Calculations on a 2D sheet of Hf1 S2 Se2 Sn1 with DFT (r2SCAN) (remark: doubtful) yield an electron affinity of 6.21 eV. With PBE+SOC, we obtain for a sheet of WMoSe4 (+0.5% biaxial strain in its plane) an electron affinity of 3.71 eV. Calculations on a 2D sheet of As4 Br3 P3 (ε = +2.4% along the shortest lattice translation, zero transverse strain) with DFT-PBE (remark: doubtful) yield an electron affinity of 4.68 eV. With DFT-PBE, we obtain for a 2D sheet of Mg2 O1 Se6 Sn1 (remark: doubtful) an electron affinity of 4.50 eV.